vacant O site near the boundary between Al₂O₃ and In₀.₅Ga₀.₅As(110), 2.5 Å into the amorphous Al2O3 from interface 2, the lower (110) face of In0.5Ga0.5As against Al2O3, at a site bonded to 3 Al; r2SCAN (remark: one site in one model; one charge is only metastable; not converged with the cell's size; the same calculation in HSE06 missed its lab check); +1/0 trap level above the In₀.₅Ga₀.₅As valence band edge: -0.76 eV